{"formula": "MgTe2Zn", "sg": "No. 31", "xc": "GGA-PBE", "formation energy [eV atom⁻¹]": -0.65}
{"formula": "CGeSiSn", "sg": "No. 25", "xc": "GGA-PBEsol", "formation energy [eV atom⁻¹]": 0.42}
{"formula": "Re2S3Te", "sg": "No. 156", "xc": "revPBE", "remark": "doubtful: it includes the strain energy of another functional's geometry", "formation energy [eV atom⁻¹]": -0.05}
{"formula": "Mg5Se6Zn", "sg": "No. 65", "xc": "MACE-MPA-0 (machine-learned potential)", "formation energy [eV atom⁻¹]": -1.11}